formula & case & method & nickel-nitrogen distance in the activated complex (bond being broken) [Å] & d(N–H) at the transition state for the incipient bond [Å] & magnitude of the TS imaginary frequency with the slab atoms held fixed [cm^-1] & transition-state net Bader charge of the adsorbate [e] & change in forward activation energy on including zero-point energy [eV] \\
\hline
reaction Ni(iPr-amd)* + H* → Ni* + HiPr-amd* on Al-terminated NiAl(100) & HiPr-amd: N,N'-diisopropylacetamidine, iPr-amd: N,N'-diisopropylacetamidinate & rev-vdW-DF2 & 2.45 & 1.49 & 1260 & -3.49 & -0.04 \\